BEEF-vdW gives Hf3Ti3Ge2Si in P-62m an energy of formation of -0.70 eV per atom.
SOGGA predicts that Sr2CaPBi in P4/mmm, #123 has an energy of formation of -0.89 eV per atom.
PBEsol predicts that Cd7STe6 in R3m has an energy of formation of -0.39 eV per atom.
SevenNet-0 (machine-learned potential) gives Cu5Ir3Ti8 in P4mm, #99 an energy of formation of -0.38 eV per atom.
MACE-MPA-0 (machine-learned potential) predicts that Al2Ir3Mn in P4/mmm, #123 (remark: not the ground state) has an energy of formation of -0.71 eV per atom.
MACE-MPA-0 (machine-learned potential) predicts that β-Zn2P2O7 in C2/m, #12 has an energy of formation of -2.13 eV per atom. Experimentally, Zn2P2O7 (C2/c) has a formation enthalpy of -600 kcal/mol (single crystal, 298.15 K).
r²SCAN+rVV10 predicts that Al3PtRu2 in Cmmm, #65 has an energy of formation of -0.94 eV per atom.
MACE-MPA-0 (machine-learned potential) predicts that CuScSO in R3m, #160 has an energy of formation of -1.76 eV per atom.